DFT results

adsorbed SiH3 on Ru(0001) with preadsorbed Si at 11.8 atoms/nm², 1.02 nm² cell
functional: rev-vdW-DF2
remark: this method missed its lab check on clean surfaces; the surface itself rearranges; the layer rearranges into a lower form than its reference
formation energy (against SiH4(g) and H2(g)): -0.99 eV
change in adsorption energy from the clean surface (positive if weaker): 1.61 eV

HCO* on the Si-terminated hexagonal MoSi2(10-11) surface
functional: rev-vdW-DF2
remark: this method missed its lab check
formation energy (against CH4(g), H2O(g) and H2(g)): 0.96 eV

TiSi2 (Fddd), neutral Si vacancy
functional: optB86b-vdW on r2SCAN geometries
remark: not checked against measurements
formation energy (against bulk Si): 2.54 eV

hydrogen-occupied oxygen vacancy (one H) in a-In-Ga-Zn-O, metal atomic ratio In:Ga:Zn = 1:1:4, mean over sites, Fermi level at the conduction band minimum, against ½O2 and ½H2
functional: DFT-r2SCAN
remark: a learned potential made the glass; not checked against measurements
formation energy (charge +1): 3.07 eV

CH3NHC on the (0001) surface of cobalt
functional: rev-vdW-DF2
remark: this method missed its lab check
formation energy (against CH4(g), NH3(g) and H2(g)): 1.70 eV

C2 adsorbed on Co/Si-terminated CoSi(100)
functional: RPBE//rev-vdW-DF2
remark: the same calculation in rev-vdW-DF2 missed its lab check
formation energy (against CH4(g) and H2(g)): 4.53 eV

fluorine interstitial (F_i) in a-In-Ga-Zn-O with In:Ga:Zn = 1:3:6, at a site where it rests at charge -1 as a fluoride ion, with F bonded to In at 2.13 Å, In at 2.21 Å, Fermi level at the conduction band minimum, against ½F2
functional: DFT-HSE06
remark: a learned potential made the glass; not checked against measurements; one site in one model
formation energy (charge -1): -4.24 eV

Al(CH3CH(CH2)CH3)(acac) adsorbed on Al/Ir-terminated IrAl(110), acac: acetylacetonate
functional: RPBE//rev-vdW-DF2
remark: the same calculation in rev-vdW-DF2 missed its lab check
formation energy (against Al(s), CH4(g), H2O(g) and H2(g)): 7.32 eV